Simulation summary

At the r2SCAN+rVV10 level, the band of the O-H stretch of weakly hydrogen-bonded OH bonded to Si (mixed with the O-H stretch of OH bonded to Si; one mode per cell) at the reacting site after the step O-H* + SiMe3(NMe2) → O-SiMe3* + HNMe2 on fully OH-passivated Si(111) (one group on each first-layer atom) (1.2 nm² cell) (remark: not checked against measurements; an idealized termination; the product may have lower forms) shows an IR intensity per cell with the field normal to the surface of 12 km/mol.
According to r2SCAN+rVV10//rev-vdW-DF2, gaseous GaC7H16N in the saturated vapor over solid Ga2(C5H10N)2(Me)4 (C5H10N has SMILES [NH-]C1CCCC1) (molecular crystal, space group P21, hypothetical packing copied from the Al analogue) (remark: the same calculation in rev-vdW-DF2 missed its lab check on differences between like compounds; melting and decomposition are ignored) has a mole fraction at T(P_vap = 1 Torr) of 6.7e-06.
At the r2SCAN level, Ga at the Cu/SiO₂ coincidence phase boundary, (111) plane of Cu against the O-terminated (0001) plane of α-quartz SiO₂ (substituting for Cu 1.4 Å from the interface plane, one solute atom per 0.66 nm², matched at 4:1 surface cells, rotated by 0°, SiO2 strained by 2.8% and 2.8%) (remark: not checked against measurements; an idealized interface, with no sites tried inside the SiO2) shows an energy change on moving the solute from a substitutional site in bulk Cu to the segregation site of 0.02 eV.
At the r2SCAN+rVV10 level, the reaction Zn(C2H5)2(g) → ZnC2H5* + C2H5* (dissociative adsorption) at two atoms of one trimer (bare As and bare As) on bare GaAs(111)B surface in its (2×2) phase (1.66 nm² cell) (remark: this method missed its lab check on barriers) shows an Ea (relative to the adsorbed state) of 0.65 eV, a transition state energy with respect to the isolated reactants of 0.13 eV, a barrier for the reverse reaction of 1.39 eV and an overall barrier height, largest energy difference between any state and a later, higher one of 0.65 eV.
According to r2SCAN+rVV10//rev-vdW-DF2, chd adsorbed on Ir(111) precovered with 1.9 (EtCp) per nm² (1.61 nm² cell, chd: 1,3-cyclohexadiene) (remark: the same calculation in rev-vdW-DF2 missed its lab check on clean surfaces) has an adsorption energy, with more negative values meaning stronger binding of -2.49 eV.
At the PBEsol on HSE06 geometries level, Co on Ti's site in tetragonal SrTiO3 [I4/mcm] (charge +1, spin 1, about C1 symmetry, nucleus: Co with 6 O at 1.75 to 1.99 Å, part of the defect and with the most spin) (remark: transition-metal guests' couplings missed their lab check; a lower, rearranged state exists; some of the distortion may be the host's own; the orbital term is left out, and may be large) shows a ⁵⁹Co Fermi contact coupling constant of -87.5 MHz and a ⁵⁹Co dipolar hyperfine term A_dip (A∥ = A_iso + 2A_dip) of 60.0 MHz.
According to HISS, a Ga vacancy near the interface of HfO2 on GaN(0001) (6.1 Å into the GaN from interface 1, the Ga face, (0001), of GaN against HfO2, at a site bonded to 4 N) (remark: one site in one model; not converged with the cell's size; an unsure charge correction; the same calculation in HSE06 missed its lab check) has an effective correlation energy U for defect charge q = -1 of 0.14 eV and an effective correlation energy U for defect charge q = -2 of 0.18 eV.
At the r2SCAN with HSE06 band edges level, the Pt interstitial in rhombohedral BaTiO₃ (in the growth that favours it most, with chemical potentials relative to the elements of 0 eV for Pt) (remark: not converged with the cell's size; a lower state may be missing; an unsure finite-size correction; not checked against measurements) shows a formation energy E_f of the defect with charge +5 for a Fermi level at the top of the valence band of -1.93 eV.
At the level of a mean-field microkinetic model on r2SCAN+rVV10//rev-vdW-DF2 (worse than guessing on published processes), thermal ALD of ZrSi2 on Si-terminated ZrSi2(021) (axes c < a < b) from ZrCpCl3, then Si2Cl6, then H2 (doses: 10 Pa for 2 s then 100 Pa for 10 s then 100 Pa for 10 s, with 5 s purges) (remark: this model missed its lab check; the model has no sink for the precursor's carbon, so any that stays limits growth; no growth of ZrSi2; that may be false, as this functional puts deposition too far uphill) shows a net number of Si atoms deposited per unit area per cycle at 200 °C of 0.00 atoms/nm², a net number of Zr atoms deposited per unit area per cycle at 200 °C of 0.00 atoms/nm², a net number of Si atoms deposited per unit area per cycle at 300 °C of 0.00 atoms/nm² and a net number of Zr atoms deposited per unit area per cycle at 300 °C of 0.00 atoms/nm².
At the B3LYP-D4/C-PCM level, the intermediate in the aqueous oxidation of the Si-As bond of SiH2(OH)-AsH2 (a cluster model of arsenic-doped silicon) by H2O2 with NH3 (3 further explicit waters, etchant at 1 mol/L, its parts already together, multistep oxidation; at this point: adduct) shows a Si-As bond distance (bond to the leaving group) of 2.534 angstrom.
According to PBEsol on r2SCAN geometries, Pt on W's site in amorphous Ni55W45 (mean over sites) (remark: not checked against measurements; a learned potential made the glass; only 1 site gave a value) has an E_sub (vs. bulk Pt and bulk W) of -0.32 eV.
According to r2SCAN, a Zn-for-Al substitution neighboring a Cl-for-O substitution in alpha-Al₂O₃ (charge 0) has a q_Bader(O) averaged over 2 atoms 2.1 Å from the defect center of -1.58 e, a Bader charge on a single O atom at 2.2 Å from the defect centre of -1.63 e, a Bader charge on a single O atom at 2.3 Å from the defect centre of -1.64 e, a q_Bader(Al) averaged over 2 atoms 2.4 Å from the defect center of 2.50 e, a Bader charge on a single O atom at 2.8 Å from the defect centre of -1.67 e and a Bader charge on a single O atom at 2.9 Å from the defect centre of -1.57 e.
At the rev-vdW-DF2 level, the reaction Al(CH3)* → Al* + CH3* on Al/Co-terminated CoAl(110) precovered with 7.7 Al(CH3) per nm² (0.91 nm² cell) (remark: this method puts whole depositions too far uphill) shows a reaction energy at infinite separation of the adsorbed species of 1.93 eV.
At the r2SCAN+rVV10 level, the etch step *ZrF + HF(g) → *ZrF-F + H (on 1 O), where F is shared with Zr (HF splitting its H-F bond; once the site has reacted with 1 HF) on bare monoclinic ZrO2(001) (1.07 nm² cell) (remark: the surface is metastable, as it has a lower form) shows a new Zr-F bond length in the product of 2.16 angstrom.
According to r2SCAN+rVV10, EtSH adsorbed on GaN(0001), with three Cl for every four top Ga atoms (coverage 0.95 per nm², intact) (remark: not checked against measurements; the slab has an unscreened polarization field) has an Ead (negative values indicate attraction to the surface) of -0.28 eV.
At the harmonic transition-state theory on r2SCAN+rVV10//rev-vdW-DF2 level, the reaction SiBrN(CH3)2* → SiN(CH3)2* + Br* on Si-terminated C49-TiSi2(021) (axes a < c < b) (remark: the same calculation in rev-vdW-DF2 missed its lab check on barriers) shows a log10 of the forward rate constant in s⁻¹ at 200 °C of 7.9, a log10 of the forward rate constant in s⁻¹ at 300 °C of 9.0, a log10 of the forward rate constant in s⁻¹ at 400 °C of 9.7 and a base-10 logarithm of the per-site reverse rate constant in s⁻¹ at 300 °C and unit coverages of 2.1.
At the r2SCAN+rVV10//rev-vdW-DF2 level, the reaction Mo(CH2CHCH2)Cp(CO)2* + O* → Mo(CH2CHCH)Cp(CO)2* + OH* on Mo(110) precovered with 4.6 O per nm² (1.75 nm² cell) (remark: the same calculation in rev-vdW-DF2 missed its lab check on clean surfaces' barriers; the clean surface's cell may differ in width; it binds differently on the clean surface) shows a transition-state energy relative to that on the clean surface, both referenced to the gas phase of 0.26 eV.
At the LAK with a full core hole on r2SCAN geometries level, the O atom (of those within 4 Å) whose 1s level changes most at an O vacancy (charge 0) in a-InGaZnO₄ (cooling rate 270 K/ps) (remark: such values missed their lab check; a learned potential made the glass; some sites may ionize in a larger cell; some sites aren't minima in HSE06; some sites include a lasting rearrangement of the glass) shows a standard deviation (1σ) of the O K-edge absorption centroid shift over 32 sites of 0.20 eV, a change in centroid energy of an atom's O K-edge absorption on introducing the defect, averaged over the 3 sites with a first coordination shell of 2 Ga and 1 Zn of 0.13 eV, a mean O K-edge center-of-mass shift with respect to the defect-free structure at the same site, 3 sites bonded to 2 In, 1 Ga and 1 Zn of 0.02 eV, a change in centroid energy of an atom's O K-edge absorption on introducing the defect, averaged over the 3 sites with a first coordination shell of 2 In and 2 Zn of 0.00 eV, a site-matched ΔEc of the O K edge relative to the pristine host, averaged over 4 sites bonded to 3 In of -0.05 eV and a mean O K-edge center-of-mass shift with respect to the defect-free structure at the same site, 3 sites bonded to 1 In, 1 Ga and 1 Zn of -0.07 eV.
At the HISS level, oxygen vacancy near the a-HfO₂/a-Al₂O₃ interface (0.9 Å into the amorphous HfO2 from interface 1) (remark: one site in one model; a metastable level in HSE06; the defect moves or rebonds away from this site; a nearby site is lower; a lower state of another sort isn't counted; a lower structure may be missing; the same calculation in HSE06 missed its lab check) shows a (+2/+1) charge transition level above the VBM of amorphous HfO₂ of 5.64 eV.
At the HSE06-D3(BJ)//r2SCAN+rVV10 level, the reaction Al* + 3 F* + pyridine(g) → Al vacancy + AlF3(py)(g) (py = pyridine) at a top Al atom (originally bonded to 6 F) on (01-12) surface of α-AlF₃ at its hexacoordinate site (1.92 nm² cell) (remark: not checked against measurements) shows an overall reaction energy per atom removed of 3.36 eV.
At the PBEsol level, C diffusion along the coincidence interface of Rh(111) with TiN(001) (matched at 16:11 surface cells, rotated by 4.3°, TiN strained by 2.4% and -0.8%) (remark: the same calculation in r2SCAN missed its lab check; an idealized interface) shows a segregation energy from the Rh lattice interior, most stable bulk site as reference (negative = stable segregation) of -0.85 eV.
At the rev-vdW-DF2 level, the band of the antisymmetric deformation of CH3 bonded to Si (6 modes per cell) at the reacting site after the step O-H* + HfCl4 → O-HfCl3* + HCl on α-cristobalite SiO₂(101) with a trimethylsiloxy grafting density of 2.4 nm⁻² and 2.4 OH groups per nm² (1.6 nm² cell) (remark: not checked against measurements; one of several forms of this termination; the product may have lower forms) shows an IR intensity per cell with the field normal to the surface of 4.4 km/mol.
According to r2SCAN ΔSCF on r2SCAN+rVV10 geometries, a surface Ti atom (bonded to 5 O, and to N of the adsorbate; 1.6 Å below the adsorbate-free surface's top heavy atom) beside intact adsorbed BuNH2 on hydroxylated (001) face of anatase-phase TiO₂ bearing 4.7 terminal OH groups per square nanometer (coverage 0.78 per nm²) (remark: the real surface's full reconstruction is left out; its calibration, in a metal, may not carry over; at best metastable, as a reacted form is lower; less sure for a transition metal in a compound) has a Ti 2p3/2 binding energy (referenced to the vacuum level of the adsorbate-free surface, calibrated to one measured line) of 463.35 eV.
At the r2SCAN level, a Zn atom (bonded to 4 O; 2.27 Å from the defect) at an O vacancy holding two H (charge +2; as one H on metal and a hydroxyl; the missing O was bonded to 2 In, 1 Ga and 1 Zn; nearest metals In at 2.2 Å, Zn at 2.2 Å, In at 2.3 Å, Ga at 2.3 Å and In at 3.4 Å) in non-crystalline In–Ga–Zn oxide with [In]:[Ga]:[Zn] = 5:1:3 (remark: not checked against measurements; a learned potential made the glass; without the cell's charged background, about 0.2 eV higher per unit of positive charge; with the core hole its sign may differ) shows an initial-state contribution to the Zn 1s binding energy shift from the average over Zn atoms in the defect-free film of 0.07 eV and a ΔEB(Zn 1s, initial state) with respect to the same site in the defect-free cell of 0.26 eV.